crystal  symmetry  system  functional  remark  result
cubic intermetallic La2MnGa6  No. 225  (111) facet, 5.1 Å thin film  PW91  doubtful  E_surf 1.1 J m⁻²
rhombohedral BiSbSe3  No. 160  -  PBE+D3(BJ)  -  volume per atom 27 Å3/atom
NiGa2S4  -  sheet  r2SCAN  -  ionisation energy 5.0 eV
tetragonal BaCr2As2 (barium chromium arsenide)  No. 139  -  PET-OMat-S (machine-learned potential)  not the ground state  volume per atom 22 Å3/atom
Mg6Sb3As  R-3m  -  PET-OMat-S (machine-learned potential)  -  stiffness matrix element C44 19.14 GPa; highest phonon frequency at q = 0 for the cell used in the calculation 301.6 cm⁻¹
cubic CsKAgInCl6  No. 216  -  LDA  doubtful: the cell and its end members may not have kept one structure  energy of mixing ΔE_mix (reference states: Cs2AgInCl6 and K2AgInCl6, both in space group Fm-3m) 0.842 meV per atom
monoclinic intermetallic TaW  No. 10  vanadium on the Ta site (next to 2 Ta and 6 W), sublattice concentration 1/16  PET-OMat-S (machine-learned potential)  -  substitutional energy 0.1 eV
alpha-cristobalite-like CO2  P41212  (001) surface, 4.2 Å film  PBE  -  E_surf -0.8 J m⁻²